Calculated properties

C5H5Cl3Ti (P2_1/m, #11), at 1.5 gigapascals
functional: HSE06+D3(BJ)
remark: doubtful
reciprocal of the direction-averaged inverse hole effective mass: 3.346 m0

Sr6As3P (Cm, #8)
functional: DFT-PBEsol
reciprocal of the direction-averaged inverse hole effective mass: 0.283 m0

β-Si3N4, -2.4% [0001] uniaxial strain, lateral dimensions fixed
functional: GFN1-xTB (tight binding)
reciprocal of the direction-averaged inverse hole effective mass: 1.739 m0
elastic strain energy: 8.031 meV atom⁻¹
uniaxial stress (tension positive): -9.638 GPa

C12H8N2O4 (P-1, #2), at 2 gigapascals
functional: PBEsol+D3(BJ)
remark: doubtful
reciprocal of the direction-averaged inverse hole effective mass: 5.440 m0

C4H8Cl2N8Zn (P2_1/c, #14), at 1.5 gigapascals
functional: r2SCAN+rVV10
reciprocal of the direction-averaged inverse hole effective mass: 6.454 m0

Sn3S5Te (P31m)
functional: r2SCAN+D3(BJ)
remark: doubtful
reciprocal of the direction-averaged inverse hole effective mass: 5.213 m0

CdSiP2 (I-42d), -2.4% uniaxial strain along [110]
functional: mTASK
reciprocal of the direction-averaged inverse hole effective mass: 0.386 m0
measured: unstrained CdSiP2 (chalcopyrite, I-42d): hole mass 0.7 m_e

Lu2Cu2SrPbS6 (Amm2), +0.75% uniaxial strain along [100]
functional: DFT-r2SCAN
remark: doubtful
reciprocal of the direction-averaged inverse hole effective mass: 1.361 m0

Nb2Sn3S10 (C2/m, #12), under +4.5% shear between [010] and [100]
functional: rVV10
reciprocal of the direction-averaged inverse hole effective mass: 1.584 m0
elastic strain energy: 2.519 meV atom⁻¹
shear component of the stress tensor: 1.569 GPa

AgAlTiSe4 (I-4, #82), at the lattice parameters of AgAlSnSe4
functional: SCAN
reciprocal of the direction-averaged inverse hole effective mass: 1.175 m0

wolframite-type GaTaO4, (010) plane strained biaxially by -1%
functional: DFT-PBEsol
remark: doubtful
reciprocal of the direction-averaged inverse hole effective mass: 1.265 m0

InAlS2 (C2/c, #15)
functional: DFT-r2SCAN
remark: doubtful
reciprocal of the direction-averaged inverse hole effective mass: 0.311 m0